First-principles data

- amorphous InGaZnO4, In atom (bonded to 5 O; 3.35 Å from the defect) at interstitial H (charge -1; as a hydroxyl; nearest metals Ga at 2.7 Å, In at 2.8 Å, In at 2.8 Å, Zn at 2.9 Å and In at 2.9 Å): HSE06 on r2SCAN geometries (remark: such values missed their lab check, which had only other elements; a learned potential made the glass; it may ionize in a larger cell; metals trap two of the electrons, and in HSE06 such forms are almost never as stable as charge +1) ¹¹⁵In NMR quadrupolar coupling parameter C_Q -248 MHz